[transition-state theory on PBE0-D3(BJ)] gas-phase reaction AsH2(OEt) → AsH3 + MeCHO (remark: not checked against measurements): log10(k∞/s⁻¹) at 200 °C = -16.7, log10(k∞/s⁻¹) at 300 °C = -11.4, log10(k∞/s⁻¹) at 400 °C = -7.7
[r2SCAN] am-InGaZnO4, O atom (bonded to 1 In and 2 Zn; 3.48 Å from the defect) at an O vacancy (charge 0; the missing O was bonded to 2 In and 2 Zn; nearest metals In at 1.7 Å, Zn at 1.8 Å, In at 2.4 Å, Ga at 3.0 Å and Zn at 3.5 Å) (remark: such values missed their lab check; a learned potential made the glass; includes a lasting rearrangement of the glass): ¹⁷O QCC (C_Q) = 4.42 MHz, η_Q = 0.74